{"compound": "In4PAs3", "space_group": "No. 25", "method": "DFT-LDA", "unit-cell parameter a [Å]": 4.228, "b-axis lattice constant [Å]": 8.468, "c [Å]": 5.965}